Computed values

1. trigonal CN₅Ta₅W (P3m1): SevenNet-0 (machine-learned potential) bulk modulus K 300 GPa
2. hexagonal titanium ruthenium aluminum carbide (Ti₆RuAlC₄) (P-6m2): PET-MAD-S 1.6 (machine-learned potential) bulk modulus K 183 GPa
3. tetragonal Mo-Pt-Al compound MoPt₃Al₂ (P4/mmm): HSE bulk modulus K 239 GPa
4. orthorhombic Mg-Ag-Pd-Au compound MgAgPdAu (Pmmm): HSE bulk modulus K 113 GPa
5. Ba2Cd2As2O (I4/mmm): r²SCAN bulk modulus K 47 GPa
6. tetragonal ordered Ca₂Sb₀.₅As₀.₅ (P4/mmm): GGA-PBEsol bulk modulus K 39 GPa
7. triclinic CuHgNaSSe₃Sn (P1): PET-MAD-S 1.6 (machine-learned potential) bulk modulus K 45 GPa
8. cubic Mg-Ni-Al compound MgNi₂Al (Fm-3m): PET-OMAD-S (machine-learned potential) bulk modulus K 126 GPa
9. tetragonal strontium iron sulfide (SrFe₂S₄) (I4/m): HSE03 bulk modulus K 19 GPa
10. tetragonal Ba₂NPSr (P4/mmm): PET-MAD-S 1.6+D3(BJ) (machine-learned potential) bulk modulus K 50 GPa
11. Lu2AsBi (R-3m): MACE-MPA-0 (machine-learned potential) bulk modulus K 65 GPa
12. trigonal cesium lithium indium chloride (Cs₂LiInCl₆) (P-3m1): GGA-PBEsol bulk modulus K 14 GPa